Calculated properties

| Compound | Symmetry | Case | Theory | Remark | Result |
|---|---|---|---|---|---|
| interstitial H in amorphous InGaZnO4 | - | 168-atom sample no. 2, Fermi level at the conduction band minimum, against ½H2 | HSE06 (relaxed in HSE06) | a learned potential made the glass; the activation energy is too high, to judge by measurements | formation plus migration energy for long-range diffusion, from the lowest-energy site, charge state +1 0.30 eV |
| methylated amorphous SiO2 (a model of SiOCH), with 2.8 Si-CH3 and 1.4 OH per nm² | - | reaction O-[C3H9Si]* + Hf(NMe2)4 → O-Hf(NMe2)3* + [C3H9Si]NMe2 (Hf(NMe2)4 = tetrakis(dimethylamido)hafnium) at a full inhibitor layer of (dimethylamino)trimethylsilane (bound by SiMe3(NMe2) + H* → SiC3H9* + C2H7N; 0.7 per nm²), 1.45 nm² cell | ωB97M-V//r2SCAN+rVV10 | not checked against measurements; an unconfirmed saddle; one patch of a glass that a learned potential made; the slab may have a lower form | transition-state level, with the zero of energy at the separated reactants 0.34 eV; activation barrier from the adsorbed state 1.30 eV |
| pristine AlN (10-10) facet | - | surface Al atom (bonded to 4 N, and to Ga of the adsorbate; 1.0 Å below the adsorbate-free surface's top heavy atom) beside reacted GaMe3 (split into CH3Ga (on Al and N) and 2 × CH3 (on Al)), surface concentration Γ = 1.08 nm⁻² | r2SCAN on r2SCAN+rVV10 geometries | other products may be lower | Q_Bader of Al (ground state) 2.40 e; Bader atomic charge q(Al) in the core-hole final state, hole charge counted 2.70 e |
| clean Mo(110) surface | - | bis(diethylamino)silane adsorbed on a full inhibitor layer of aniline (bound by aniline → C6H6N* + ½ H2; 2.6 per nm²), less one molecule per cell,, 1.54 nm² supercell, gas pressure 10 Pa | transition-state theory on rev-vdW-DF2//r2SCAN+rVV10 | not checked against measurements; with estimated vibrations | log10(equilibrium coverage) of the molecularly adsorbed species at 250 °C, as a fraction of sites and with reactions neglected 0.0 |
| surface reaction BHCl2_ads → BHCl_ads + Cl_ads on single-crystal W(110) | - | - | harmonic transition-state theory on optB88-vdW//rev-vdW-DF2 | the same calculation in rev-vdW-DF2 missed its lab check on barriers | log10 kf(200 °C) in s⁻¹ 12.2; log10 kf(300 °C) in s⁻¹ 12.4; log10 kf(400 °C) in s⁻¹ 12.5; log10 kb (s⁻¹ per site, unit coverages) at 300 °C 3.9; log10 of the reactive uptake coefficient per gas-surface collision at T = 300 °C 0.0 |
| C in place of one Al atom 5.3 Å below the Al-terminated Al3Ta(110) surface | - | C relaxes off the site | RPBE on rescaled rev-vdW-DF2 geometries | the same calculation in rev-vdW-DF2 missed its lab check on pure metals | formation energy of substitutional C at the Al site with respect to CH4(g) − 2 H2(g) and Al(s) 4.10 eV |
| gas-phase electron-impact dissociative ionization e + BH(CO) → B(CO)⁺ + H + 2e | - | - | ωB97M-V//ωB97X-D3(BJ) | not checked against measurements | thermodynamic threshold (T = 0 K) 12.92 eV |
| gas-phase dissociative electron attachment e⁻ + MoCp2(OH)2 → MoCp2(OH)⁻ + OH | - | - | PBE0-D3(BJ)//ωB97X-D3(BJ) | not checked against measurements | thermodynamic threshold (T = 0 K) 2.18 eV |
| wurtzite GaN | P63mc | B on Ga's site next to a vacancy of Ga, net spin 1 μB at charge -2 and 0 μB at charge -3 | HSE06 + one-dimensional multiphonon theory | the carrier changes its orbital on the way; from an extrapolated curve; other routes probably dominate; such values missed their lab check badly, and real capture can be far faster | direct nonradiative multiphonon hole capture cross section at T = 300 K, initial charge state -3 1.3e-22 cm²; direct nonradiative multiphonon hole capture cross section at T = 150 K, initial charge state -3 4.4e-23 cm²; direct nonradiative multiphonon hole capture cross section at T = 450 K, initial charge state -3 8.4e-22 cm²; direct multiphonon rate coefficient for hole capture at T = 300 K into the defect with initial charge q = -3 1.3e-15 cm³/s; Ea of the hole-capture cross-section σp(T) around 300 K (initial charge state q = -3) 0.09 eV |
| reaction Co(Me-amd)2* → Co(Me-amd)* + Me-amd* on Co/Si-terminated CoSi(100) | - | Me-amd: N,N'-dimethylacetamidinate | RPBE//rev-vdW-DF2 | this method puts whole depositions too far uphill | ΔE_rxn (species adsorbed separately) -0.32 eV |
| silicon | Fd-3m | ordered alloy with C substituting for 1 of 16 Si atoms, charge-neutral Si15C cell with F-43m symmetry, under [111] uniaxial tensile stress, remaining stresses zero | r2SCAN | the structure may change to another form before the highest stress | true stress at 20% elongation 17.2 GPa; true stress at 22.5% elongation 17.1 GPa; true stress at 25% elongation 16.4 GPa |
| clean C54-TiSi2(001) | - | C atom (in C6H7; bonded to H and 2 C, and to Ti of the surface; one of 4 alike) of reacted Pt(MeCp)Me3 (split into C3H9Pt (on Si and Ti) and C6H7 (on Ti)), surface concentration Γ = 0.64 nm⁻² | PBEsol ΔSCF on r2SCAN+rVV10 geometries | its lab check passed, but had no case like this; the thin slab distorts; the surface is metastable, as it has a lower form; other products may be lower | EB(C 1s) (EF = 0, calibrated to one experimental line) 284.49 eV |
| Si replacing Ga, plus added H, near the interface of an amorphous HfO2 layer on amorphous InGaZnO4 | - | 2.8 angstroms inside the InGaZnO4 (amorphous) from interface 1 | r2SCAN | one site in one model; includes a wider rearrangement of the stack; not checked against measurements | H dissociation energy to interstitial H 5.8 Å into a-InGaZnO4, EF at the VBM of a-InGaZnO4 -0.42 eV; binding energy versus interstitial H 5.8 Å into amorphous InGaZnO4, positive if bound, EF at the center of the a-InGaZnO4 band gap -0.42 eV; binding energy versus interstitial H 5.8 Å into amorphous InGaZnO4, positive if bound, n-type limit with EF at the a-InGaZnO4 CBM -0.42 eV |
| monoclinic hafnium oxide | P21/c | point defect Si_O, Wyckoff 4e, neighbour shell 3 × Hf + 1 × O, d_avg = 2.19 Å | r2SCAN | - | Bader charge on Si for defect charge state q = -4 -1.50 e |
| the reaction Al(acac)* → Al* + acac* on Ru(10-11) | - | acac: acetylacetonate | RPBE//rev-vdW-DF2 | this method puts whole depositions too far uphill | ΔE_rxn (species adsorbed separately) 0.31 eV |
| gaseous RuOF2 | - | - | r2SCAN-D4//PBE0-D3(BJ) | a ground state's spin is unsure | energy of the triplet relative to the singlet -1.4 kJ/mol |
| wurtzite AlN with Ca on 16.7% of the cation sites and Si on 16.7% of the cation sites | - | (0001) film at -1% biaxial strain, one quasi-random Al32Ca8Si8N48 cell, single domain | r2SCAN+rVV10 | not checked against measurements; functionals disagree widely | e33 0.83 C/m2 |
| F-terminated α-Al2O3(0001) (10.2 F/nm²) | - | reaction Al(NH3)* + NH3(g) → Al(NH3)2* at a top Al atom (originally bonded to 3 F and 3 O), after surface restructuring, in a cell of 1.37 nm² | ωB97M-V//r2SCAN+rVV10 | not checked against measurements; a state may be metastable; the starting site has a lower form; the surface has many rebuilt forms, and lower ones may exist | energy of reaction for ligand uptake -1.00 eV |
| Ti(NMe2)4 adsorbed on bare InP(110) | - | adsorbed without dissociation, 0.68/nm² | RPBE-D3//r2SCAN+rVV10 | the same calculation in r2SCAN+rVV10 missed its lab check | electronic adsorption energy ΔE_ads, exothermic negative -1.14 eV |
| intermediate in the aqueous cleavage of the Si-N bond of Si(NH2)-NH at a corner of the cage Si4(NH)6, whose other corners bear H (a cluster model of silicon nitride) by OH⁻ | - | 3 further explicit waters, etchant at 1 mol/L, associative path; at this point: adduct | B3LYP-D4/C-PCM | - | Si(central)–N(leaving) bond length 1.792 Å; new Si–O bond length 1.840 Å; ∠(new bond, bond to LG) 87 degrees |
| an isolated pair of neutral As and Ba atoms | - | lowest electronic state found, head-on collision, by centre-of-mass energy | scalar-relativistic LDA | not checked against measurements | r_min at 1000 eV 0.674 Å; r_min at 3000 eV 0.4751 Å |
| amorphous indium gallium zinc oxide with an atomic ratio of In:Ga:Zn = 3:1:1 | - | O atom (bonded to 3 In and 1 Ga; 3.09 Å from the defect) at an O vacancy (charge 0; the missing O was bonded to 2 In and 2 Zn; nearest metals In at 1.7 Å, Zn at 2.1 Å, In at 2.2 Å, Zn at 2.6 Å and Ga at 3.2 Å) | r2SCAN | not checked against measurements; a learned potential made the glass; with the core hole its sign may differ | initial-state O 1s binding energy relative to the average for oxygen in the defect-free film 0.80 eV; ΔEB(O 1s, initial state) with respect to the same site in the defect-free cell 0.11 eV |
| solid In(acac)(Me)2 | - | molecular crystal, space group P-1, 2 formula units per primitive cell | rev-vdW-DF2 | this method missed its lab check on differences between like compounds; this functional's sublimation energies depend on the pseudopotentials | static-lattice sublimation energy 96.6 kJ/mol; heat of sublimation at 298 K 90.3 kJ/mol; energy cost of breaking up the lattice into free molecules without geometry relaxation 106.9 kJ/mol; monomer relaxation energy E(optimized) − E(crystal geometry) -10.3 kJ/mol |
| β-Si3N4(0001) with surface densities of 6.0 nm⁻² for OH and 6.0 nm⁻² for NH | - | ordered monolayer of the aminosilane C10H17NSi (O-H* + R-SiMe2(NMe2) → O-SiMe2R* + HNMe2, R = phenyl), 2 molecules per square nanometre, with 1 in the computational cell | BEEF-vdW on rev-vdW-DF2 geometries | this kind of calculation missed its lab check; such changes were mostly too negative | change in work function after coating, taken as the vacuum-level step with band bending neglected -1.10 eV |